We ran HSE12 on the point defect $\mathrm{Cs_{Ba}}$ in Ba$_{4}$Sb$_{3}$ in I$\bar{4}$3d (1 in 16) and found that its electronic DOS in a window of about ±0.4 eV centered on the Fermi energy is 0.815 states/eV per atom.